First-principles data

## amorphous InGaZnO4 (a-InGaZnO4), In atom (bonded to 5 O; to 6 O without the defect; 2.50 Å from the defect) at an O vacancy holding two H (charge +2; as one H on metal and a hydroxyl; the missing O was bonded to 3 In and 1 Zn; nearest metals Zn at 1.7 Å, In at 2.2 Å, In at 2.3 Å, In at 2.5 Å and Zn at 3.0 Å)
DFT (r2SCAN) results
remark: such values missed their lab check, which had only other elements; a learned potential made the glass
quadrupole coupling C_Q of ¹¹⁵In: 185 MHz
field-gradient asymmetry η: 0.45